DFT results

Q: What does LDA give for C10H4Cl2N2S [P-1, #2]?
A: The hole mass (harmonic mean over directions) is 2.035 m_e.

Task: estimate the r²SCAN result for K2MgZrSe3S [P1, #1].
Answer: hole mass (harmonic mean over directions) 0.712 m_e and energy relative to the Pm order 4.410 meV/atom

Task: estimate the rev-vdW-DF2 result for montroydite (mercuric oxide) [Pnma, #62] (-0.8% uniaxial deformation along [010]).
Answer: hole mass (harmonic mean over directions) 1.272 m_e, median energy of the optical transitions 4.925 eV, energy relative to the unstrained cell 0.231 meV/atom and uniaxial stress, positive in tension -0.343 GPa

Q: What does r²SCAN give for K4CdAsP [R3m]?
A: The hole mass (harmonic mean over directions) is 2.157 m_e.